DFT results

compound & symmetry & system & theory & cleavage energy Ecl [J/m^2] \\
\hline
HfTe2 & P-3m1 & sheet, 1 layer & PBE+D3(BJ) & 0.52 \\
hexagonal gallium(II) sulfide & - & nanosheet, N = 2 layers & PBE+D3(BJ) & 0.30 \\